DFT results

r2SCAN+rVV10 run on Ir(111) surface with a 1/4 ML (2×2) oxygen overlayer in fcc hollow sites, surface Ir atom (bonded to 9 Ir, and to I of the adsorbate; 1.2 Å below the adsorbate-free surface's top heavy atom) beside intact adsorbed SiH2I2, coverage 0.98 × 10¹⁴ cm⁻² (remark: at best metastable, as a reacted form is lower) finished: Ir-Ir bond length (min) = 2.71 Å, longest Ir–Ir bond = 2.74 Å, iridium–iodine bond distance to the adsorbate = 2.65 Å